Simulation summary

monoclinic ZnWO4, uniaxially strained by -1% along [010] | AM05 | strain energy per atom 0.422 meV/atom | σ (uniaxial, tension positive) -1.263 GPa
tetragonal PtS, uniaxially strained by -1% along [100] | GFN1-xTB (tight binding) | strain energy per atom 0.365 meV/atom | σ (uniaxial, tension positive) -0.604 GPa
MgCdHg3S5 (space group R3m), -4.5% biaxial strain in the (10-10) plane, other dimensions held | PET-MAD-S 1.6 (machine-learned potential) | strain energy per atom 41.90 meV/atom | mean in-plane stress σ_∥ (positive = tensile) -6.391 GPa
Al4P3Sb (space group Amm2, orthorhombic), uniaxially strained by -3.6% along [100] | GFN1-xTB (tight binding) | strain energy per atom 9.404 meV/atom | σ (uniaxial, tension positive) -3.905 GPa
InGaS2 (space group R3m), -1% biaxial strain in the (0001) plane | SevenNet-l3i5+D3(BJ) (machine-learned potential) | strain energy per atom 1.683 meV/atom | mean in-plane stress σ_∥ (positive = tensile) -1.151 GPa
SrCaBi2O6 (space group R3, rhombohedral), ε_biax = -0.75% in the (10-10) plane | GGA-PBEsol | strain energy per atom 0.704 meV/atom | mean in-plane stress σ_∥ (positive = tensile) -1.003 GPa
GaAl2As3 (space group I-4m2, tetragonal), ε_biax = -2.4% in the (110) plane | r2SCAN meta-GGA | strain energy per atom 10.60 meV/atom | mean in-plane stress σ_∥ (positive = tensile) -3.152 GPa
Ta2AlC MAX phase (space group P63/mmc, hexagonal), ε_biax = -3% in the (11-20) plane | PET-MAD-S 1.6 (machine-learned potential) | strain energy per atom 24.47 meV/atom | mean in-plane stress σ_∥ (positive = tensile) -9.926 GPa
Mg5S3SeTe (space group Imm2), +2.25% shear strain between [100] and [010] | vdW-DF-cx | strain energy per atom 0.424 meV/atom | shear component of the stress tensor 0.237 GPa
Cu3N (space group Pm-3m, cubic), +2.25% biaxial (001) strain at constant perpendicular cell length | PET-OMat-S (machine-learned potential) | strain energy per atom 12.29 meV/atom | mean in-plane stress σ_∥ (positive = tensile) 5.901 GPa
TaNb4Mo (space group Cmmm), -1% uniaxial strain along [100] | PET-OMAD-S (machine-learned potential) | strain energy per atom 0.738 meV/atom | σ (uniaxial, tension positive) -1.386 GPa
alpha-Bi2SeO5, uniaxially strained by -0.8% along [001] | rVV10 | strain energy per atom 0.303 meV/atom | σ (uniaxial, tension positive) -0.738 GPa
TaP (space group I41md, tetragonal), uniaxially strained by -3.6% along [001] | PET-MAD-S 1.6 (machine-learned potential) | strain energy per atom 12.34 meV/atom | σ (uniaxial, tension positive) -7.448 GPa
MgCdZnO3 (space group P3m1, trigonal), ε_biax = -1% in the (0001) plane | GGA-PBEsol | strain energy per atom 1.581 meV/atom | mean in-plane stress σ_∥ (positive = tensile) -1.885 GPa
CaO, ε_biax = -3% in the (111) plane | MS0 | strain energy per atom 21.68 meV/atom | mean in-plane stress σ_∥ (positive = tensile) -8.288 GPa
In3Al2P3Sb2 (space group R3m), +2.25% shear strain between [11-20] and [0001] | optPBE-vdW | strain energy per atom 1.031 meV/atom | shear component of the stress tensor 0.524 GPa
Ba2Ag2S2Se (space group C2/m, monoclinic), ε_biax = +3% in the (001) plane | N12 | strain energy per atom 11.51 meV/atom | mean in-plane stress σ_∥ (positive = tensile) 2.237 GPa
wurtzite CdS, +1.5% strain along the [1-100] axis, no transverse cell relaxation | PET-OMat-S (machine-learned potential) | strain energy per atom 1.413 meV/atom | σ (uniaxial, tension positive) 1.145 GPa
AlNbO4 (space group Pnc2), +2.4% uniaxial strain along [100] | r2SCAN meta-GGA | strain energy per atom 5.880 meV/atom | σ (uniaxial, tension positive) 7.799 GPa
SnGe12Si3 (space group P3m1), +3% biaxial strain in the (0001) plane, other dimensions held | GFN1-xTB (tight binding) | strain energy per atom 19.36 meV/atom | mean in-plane stress σ_∥ (positive = tensile) 3.890 GPa
BaSr2CaSe4 (space group Cmmm, orthorhombic), ε_biax = -1.5% in the (010) plane | GGA-PBEsol | strain energy per atom 5.121 meV/atom | mean in-plane stress σ_∥ (positive = tensile) -1.910 GPa
Zn5Se4Te (space group I-4m2), +2% biaxial strain in the (100) plane, other dimensions held | Stillinger-Weber (force field) | strain energy per atom 9.641 meV/atom | mean in-plane stress σ_∥ (positive = tensile) 3.132 GPa
Mg4ZnO5 (space group Immm, orthorhombic), -3% biaxial (010) strain at constant perpendicular cell length | DFT-LDA | strain energy per atom 23.28 meV/atom | mean in-plane stress σ_∥ (positive = tensile) -14.76 GPa
Si2CN4 (space group Aea2, orthorhombic), ε_biax = +1% in the (001) plane | r2SCAN meta-GGA | strain energy per atom 3.541 meV/atom | mean in-plane stress σ_∥ (positive = tensile) 4.295 GPa
hexagonal CdSe, ε_biax = -1% in the (10-10) plane | r2SCAN meta-GGA | strain energy per atom 1.445 meV/atom | mean in-plane stress σ_∥ (positive = tensile) -0.684 GPa
CaScCu2Pb2 (space group P-3m1, trigonal), ε_biax = +1.5% in the (0001) plane | GGA-PBEsol (remark: doubtful) | strain energy per atom 2.868 meV/atom
CdHgSeTe (space group R3m, rhombohedral), ε_biax = +2% in the (0001) plane | GGA-PBEsol | strain energy per atom 5.908 meV/atom | mean in-plane stress σ_∥ (positive = tensile) 1.478 GPa
CaPdAl6 (space group P4/mmm, tetragonal), ε_biax = -2.4% in the (001) plane | HISS (remark: doubtful) | strain energy per atom 7.244 meV/atom
MgSe (space group P42/mnm, tetragonal), ε_biax = +0.8% in the (100) plane | GAM | strain energy per atom 0.619 meV/atom | mean in-plane stress σ_∥ (positive = tensile) 0.462 GPa
In2CdF4 (space group I4/mmm, tetragonal), ε_biax = +2.4% in the (001) plane | DFT-LDA | strain energy per atom 6.489 meV/atom | mean in-plane stress σ_∥ (positive = tensile) 2.678 GPa
ZnHgSeTe (space group P3m1, trigonal), ε_biax = -1.5% in the (001) plane | GGA-PBEsol | strain energy per atom 3.472 meV/atom | mean in-plane stress σ_∥ (positive = tensile) -1.333 GPa
Sc4PSe3 (space group Pm-3m, cubic), ε_biax = -2% in the (111) plane | DFT-LDA | strain energy per atom 7.279 meV/atom | mean in-plane stress σ_∥ (positive = tensile) -3.140 GPa